Simulation summary

When the (102) surface of HfTiO4 (P21212) is calculated with r²SCAN, the ionization potential is 7.83 eV.

When Ba₃ThTe₇ (100) (Imm2, #44) is calculated with r2SCAN+rVV10, the ionization potential is 4.52 eV.

When Mg₂Zn₃SeS₄ (010) (Cm, #8) is calculated with r2SCAN+rVV10, the ionization potential is 6.34 eV.

When Na₃AlAs₂ (010) (Ibam, #72) is calculated with r2SCAN+rVV10, the ionization potential is 2.90 eV.

When NdAg₃Te₃ (112̄3) (R3̄, #148) is calculated with r²SCAN (remark: 4f levels left out), the ionization potential is 5.03 eV.

When hexagonal Sm(OH)₃ (101̄0) is calculated with r2SCAN+rVV10 (remark: 4f levels left out), the ionization potential is 5.99 eV.

When RaW₃O₁₀ (100) (P2₁/c, #14) is calculated with r²SCAN, the ionization potential is 7.50 eV.

When CaCd(CO₃)₂ (101̄4) (R3̄, #148) is calculated with r²SCAN, the ionization potential is 6.32 eV.

We ran r2SCAN+rVV10 on Mg₃SbN (100) (Pm3̄m, #221) and found that its ionization potential is 4.85 eV.

When the (011) surface of La2OS2 (P21/c) is calculated with r²SCAN, the ionization potential is 5.13 eV.

When CsGdSiS₄ (001) (P2₁2₁2₁, #19) is calculated with r²SCAN, the ionization potential is 4.00 eV.

We ran r²SCAN on NaPaO₃ (100) (Pm3̄m, #221) and found that its ionization potential is 4.09 eV.

When Ca₂V₃O₈ (311̄) (C2/m, #12) is calculated with r²SCAN, the ionization potential is 4.39 eV.

We ran r²SCAN on SrSiO₃ (001) (P1̄, #2) and found that its ionization potential is 5.54 eV.

We ran r²SCAN on the (001) surface of stannite Cu2ZnSiTe4 (I-42m) and found that its ionization potential is 4.66 eV.

When NdBiAl₂O₆ (130) (Imm2, #44) is calculated with r2SCAN+rVV10 (remark: 4f levels left out), the ionization potential is 6.05 eV.

We ran r2SCAN+rVV10 on Zn(N₃)₂ (010) (P2₁/c, #14) and found that its ionization potential is 7.33 eV.

We ran r²SCAN on Sr₂PbO₄ (111) (Pbam, #55) and found that its ionization potential is 4.62 eV.

We ran r²SCAN on RbLaSe₄ (001) (P4/nbm, #125) and found that its ionization potential is 1.68 eV.

When wurtzite ZnTe (112̄0) (P6₃mc, #186) is calculated with r2SCAN+rVV10, the ionization potential is 5.43 eV. In experiments on ZnTe (F-43m), the ionisation energy is 5.79 eV.

We ran r²SCAN on triclinic La₂W₂O₉ (100) and found that its ionization potential is 7.38 eV.

When Ga₂As₂Te₅ (001) (C2/m, #12) is calculated with r2SCAN+rVV10, the ionization potential is 4.58 eV.

When scheelite-type CaZnF₄ (001) is calculated with r²SCAN, the ionization potential is 8.61 eV.

When a (100) slab of KNi₃(PO₄)(P₂O₇) (P2₁/c, #14) is calculated with r2SCAN+U, the ionization potential is 7.09 eV.

We ran r²SCAN on Y₆TeO₁₂ (0001) (R3̄, #148) and found that its ionization potential is 6.27 eV.

We ran r²SCAN on Na₂MgSiO₄ (010) (Pc, #7) and found that its ionization potential is 5.10 eV.

We ran r²SCAN on the (001) surface of Ba3Lu2O6 (I4/mmm) and found that its ionization potential is 4.18 eV.

When PbBiVO₅ (11̄0) (P1̄, #2) is calculated with r²SCAN, the ionization potential is 5.33 eV.

When AgBiOSe (101) (P4/nmm, #129) is calculated with r²SCAN, the ionization potential is 4.46 eV.

When SrZn₂N₂ (101̄1) (P3̄m1, #164) is calculated with r²SCAN, the ionization potential is 3.04 eV.

We ran r²SCAN on MgCd₂Se₂S (100) (Cmc2₁, #36) and found that its ionization potential is 6.49 eV.

When the (010) surface of V2SiO5 (P-1) is calculated with r²SCAN, the ionization potential is 4.84 eV.